{"compound": "rhombohedral Ga5N3As2", "space_group": "R3m, #160", "system": "in the unit cell of Ga5N3P2", "method": "rMS-RPBEl", "density of states within about 0.2 eV of the Fermi level [states/eV per atom]": 0.069}
{"compound": "hexagonal ordered KZnP0.5As0.5", "space_group": "P-6m2, #187", "method": "PET-OMat-S (machine-learned potential)", "shear modulus (Hill average) [GPa]": 25.50, "Young's modulus (Hill average) [GPa]": 60.99, "elastic constant C11 [GPa]": 105.0, "elastic constant C12 [GPa]": 21.98, "elastic constant C13 [GPa]": 7.75, "elastic constant C33 [GPa]": 45.26}
{"compound": "SrNiAu2", "space_group": "R3m", "method": "DFT-HSE06", "volume [Å³ per atom]": 22.6}
{"compound": "rhombohedral ordered Hg0.75Zn0.25S0.25Te0.75", "space_group": "R3m, #160", "method": "DFT (LDA)", "volume [Å³ per atom]": 29.9}